[GGA-PBEsol] CoNiSi4 (space group R-3m), (11-20) surface, 5.7 Å film: surface energy σ = 1.85 J m-2
[GGA-PBEsol] TiAl₂(010) slab (space group Cmmm), 12.1 Å slab: surface energy σ = 1.74 J m-2
[PET-MAD-S 1.6 (machine-learned potential)] rock-salt RbBr (space group Fm-3m), (001) surface, 10.2 Å film: surface energy σ = 0.13 J m-2
[DFT-LDA] Cd₂ZnS₂Se(112̄0) slab (space group P3m1), 8.3 Å slab (remark: doubtful: it includes the strain energy of another functional's geometry): surface energy σ = 0.42 J m-2
[GGA-PBEsol] Hf₂ZrC₃(010) slab (space group Immm), 6.9 Å slab: surface energy σ = 1.95 J m-2
[DFT-LDA] B3P2Sb (space group P3m1), (11-20) surface, 8.5 Å film (remark: doubtful: it includes the strain energy of another functional's geometry): surface energy σ = 1.60 J m-2
[GGA-PBE] BiTaO₄(110) slab (space group I4₁/amd), 5.3 Å slab: surface energy σ = 0.49 J m-2
[r²SCAN] Si9C (space group R3m), (11-20) surface, 3.7 Å film (remark: doubtful: it includes the strain energy of another functional's geometry): surface energy σ = 0.95 J m-2
[GGA-PBE] wolframite-type ScTaO₄(001) slab, 5.1 Å slab: surface energy σ = 1.15 J m-2
[EAM (force field)] PdNi (space group R-3m), (11-20) surface, 5.3 Å film: surface energy σ = 1.77 J m-2
[GGA-PBE] In3GaP2As2 (space group Cm), (010) surface, 8.3 Å film (remark: doubtful: it includes the strain energy of another functional's geometry): surface energy σ = 0.51 J m-2
[PET-OMat-S (machine-learned potential)] Ti₂HfCN₂(110) slab (space group I4/mmm), 4.4 Å slab: surface energy σ = 1.27 J m-2
[EAM (force field)] AgAl₆(112̄0) slab (space group R3̄), 7.5 Å slab: surface energy σ = 1.10 J m-2
[GGA-PBEsol] MnZn(110) slab (space group Pm3̄m), 10.4 Å slab: surface energy σ = 1.87 J m-2
[EAM (force field)] CoPd₃Ni₂(100) slab (space group C2/m), 19.2 Å slab: surface energy σ = 1.48 J m-2
[DFT-LDA] NaSc₂AgO₄(010) slab (space group C2/m), 4.8 Å slab (remark: doubtful: it includes the strain energy of another functional's geometry): surface energy σ = 1.65 J m-2